{"compound": "H_Ru in the outermost atomic layer of Ru(10-10)", "system": "H displaced to one side of the vacant site, energy includes forming the vacancy", "method": "r2SCAN+rVV10 on rescaled rev-vdW-DF2 geometries", "remark": "the same calculation in rev-vdW-DF2 missed its lab check on pure metals; metastable, as the impurity lies lower away from the site", "ΔE_sub for H replacing Ru, gas-phase ½ H2 and solid Ru references [eV]": 0.55, "segregation energy E_seg with respect to the same type of site at a depth of 4.6 Å (negative if this site is favoured) [eV]": -2.00}
{"compound": "HfO2", "space_group": "Pca21", "system": "C on O's site next to F on O's site, charge 0, spin 1/2, on the O site with 3 Hf at a mean 2.10 Å and the O site with 4 Hf at a mean 2.18 Å, about C1 symmetry, nucleus: O with 4 Hf at 2.14 to 2.25 Å, 2.53 Å from the atom with the most spin", "method": "r2SCAN on HSE06 geometries", "remark": "this charge is never the stable one; the electron may be partly the host's own; in a test radical the isotropic part was over 25% off the all-electron value", "isotropic hyperfine parameter a for ¹⁷O [MHz]": -32.7, "uniaxial hyperfine constant b of the oxygen-17 nucleus (A∥ = a + 2b) [MHz]": -10.2}
{"compound": "non-crystalline In-Ga oxide of metal composition In:Ga = 1:1", "system": "In atom (bonded to 5 O; to 6 O without the defect; 1.89 Å from the defect) at an O vacancy (charge 0; the missing O was bonded to 2 In and 2 Ga; nearest metals Ga at 1.3 Å, In at 1.9 Å, In at 2.2 Å, Ga at 2.6 Å and Ga at 3.6 Å)", "method": "DFT-r2SCAN", "remark": "such values missed their lab check, which had only other elements; a learned potential made the glass", "¹¹⁵In quadrupolar coupling constant C_Q [MHz]": 219, "asymmetry parameter of the nuclear quadrupole interaction": 0.81}
{"compound": "non-crystalline Ga-Zn oxide of metal composition Ga:Zn = 5:1", "system": "O atom (bonded to 3 Ga; 3.70 Å from the defect) at interstitial H (charge +1; as a hydroxyl; nearest metals Ga at 2.4 Å, Ga at 2.4 Å, Ga at 2.6 Å, Zn at 2.7 Å and Zn at 3.1 Å)", "method": "HSE06 on r2SCAN geometries", "remark": "such values missed their lab check; a learned potential made the glass; the sign means little, as η is near 1", "¹⁷O quadrupole coupling constant (C_Q) [MHz]": 3.71}
{"compound": "InGaZnO4 in a low-density amorphous state at 5.24 g/cm³", "system": "In atom (neighbours O at 2.05, 2.10, 2.21, 2.24, 2.25 and 2.50 Å; nearest metal Ga at 3.08 Å; 5.94 Å from the defect) at an O vacancy with one H 2.5 Å away (charge 0; as H on metal; the missing O was bonded to 1 In, 1 Ga and 1 Zn; the metals nearest to the vacant site are In at 2.0 Å, Zn at 2.2 Å, In at 2.6 Å, Ga at 3.1 Å and Zn at 3.1 Å)", "method": "LAK on r2SCAN geometries", "remark": "a learned potential made the glass; this form is never the stable one in HSE06", "s-projected atomic spin population (PAW sphere) [electrons]": 0.001, "p contribution to the atom's net spin in its projector augmented-wave (PAW) sphere [electrons]": 0.000, "local d spin magnetization in the PAW sphere [electrons]": 0.000}
{"compound": "isolated Y adatom on the bare RuAl(110) surface", "method": "transition-state theory on r2SCAN+rVV10 with rev-vdW-DF2's prefactor", "remark": "this method missed its lab check on barriers; the program warned about an electronic state; the slab's magnetism may be an artefact", "site-to-site jump frequency per path along the easiest direction at 25 °C [s⁻¹]": 24000, "site-to-site jump frequency per path along the easiest direction at 100 °C [s⁻¹]": 1.1e+06, "site-to-site jump frequency per path along the easiest direction at 250 °C [s⁻¹]": 8.2e+07, "site-to-site jump frequency per path along the easiest direction at 400 °C [s⁻¹]": 9.1e+08}
{"compound": "the gas-phase ligand exchange MoOF4 + BCl3 → MoOClF3 + BCl2F", "method": "PBE0-D3(BJ)//ωB97X-D3(BJ)", "remark": "not checked against measurements", "enthalpy of the singlet transition state for step 1 of 2 relative to the separated reactants at 298 K [kJ/mol]": 8.3}
{"compound": "m-ZrO2", "system": "C(Zr), q = 0, C displaced into an interstitial–vacancy-like geometry, n_def = 1 × 10²⁰ cm⁻³, T = 300 K, BTE-RTA", "method": "HSE06 (partly with r2SCAN force constants) + T-matrix and Boltzmann transport", "remark": "the same calculation in r2SCAN missed its lab check; the host's anharmonic force constants fit less well than usual", "phonon MFP at 50% thermal conductivity accumulation [nm]": 21}